DFT results

At the r2SCAN+rVV10 level, bilayer AlSiSe<sub>3</sub> shows a normal stiffness of 47.3 GPa/nm, a shear stiffness of 8.8 GPa/nm and a gap between the layers' outermost nuclei of 3.428 Å.
According to r2SCAN+rVV10, bilayer Cu<sub>3</sub>Te<sub>2</sub>O<sub>6</sub>Br<sub>2</sub> (remark: this method failed a lab check: normal stiffness) has a normal stiffness of 41.4 GPa/nm.
According to r2SCAN+rVV10, bilayer NiC<sub>4</sub>N<sub>2</sub>H<sub>8</sub>O<sub>4</sub> (remark: this method failed a lab check: normal stiffness) has a normal stiffness of 144.4 GPa/nm.
According to r2SCAN+rVV10, bilayer SnI2 (remark: this method failed a lab check: normal stiffness) has a normal stiffness of 29.7 GPa/nm.